Computed values

amorphous SiO2 with 4.1 OH per nm², band of the N-C stretch of CH2 bonded to C and N (mixed with the rock of CH3 bonded to C; C-C stretch of CH3 bonded to C; one mode per cell) at the reacting site after the step O-H* + Hf(NEtMe)4 → O-Hf(NEtMe)3* + HNEtMe, 1.5 nm² cell by r²SCAN+rVV10 (remark: not checked against measurements; one small patch, and a learned potential made the glass; the product may have lower forms) => IR intensity per cell with the field normal to the surface 10 km/mol
otherwise H-covered Si(110), band of the rock of PH2 bonded to Si (one mode per cell) at the reacting site after the step PH3(g) → PH2* + H* (at two bonded surface atoms (bare Si and bare Si)), 1.3 nm² cell by PBEsol (remark: not checked against measurements; the product may have lower forms) => IR intensity per cell with the field normal to the surface 0.0 km/mol
β-Si3N4(0001) with surface densities of 6.0 nm⁻² for NH2 and 6.0 nm⁻² for NH, band of the antisymmetric C-H stretch of CH3 bonded to N (2 modes per cell) at the reacting site after the step N-H* + SiMe3(NMe2) → N-SiMe2(NMe2)* + CH4, 1.5 nm² surface cell by r²SCAN+rVV10 (remark: not checked against measurements; the product may have lower forms) => IR intensity per cell with the field normal to the surface 5.3 km/mol